DFT results

We ran PBE0-D3(BJ) on gaseous TiCl3(NEtMe) and found that its shortest centre–ligand Ti–Cl bond length is 2.189 Å, its d_max(Ti-Cl), center to ligand is 2.207 Å, its d(Ti-N), centre to ligand is 1.823 Å, its q(Ti) of the central atom, IAO is 1.22 e and its atoms-in-molecules (AIM) charge of the central Ti atom is 2.07 e.

We ran r2SCAN-D4//ωB97X-D3(BJ) on the gas-phase ion-pair formation e⁻ + WCl5(NH2) → WCl5⁻ + NH2⁺ + e⁻ (remark: not checked against measurements) and found that its 0 K thermochemical threshold energy is 10.35 eV.

When a 4-layer stack of H-MoTe2 in AbA CaC AbA BcB stacking (sites lettered from the bottom, anions in capitals) is calculated with HSE06 on r2SCAN+rVV10 geometries (remark: not checked against measurements), the theoretical E_g is 1.35 eV.

We ran DD-RSH-CAM on Cl on N's site in BN (F-43m) and found that its (+2/+1) level relative to the valence band maximum is 5.04 eV, its (+2/+1) level's depth below the conduction band minimum is 1.50 eV, its (+1/0) level relative to the valence band maximum is 5.59 eV and its (+1/0) level's depth below the conduction band minimum is 0.95 eV.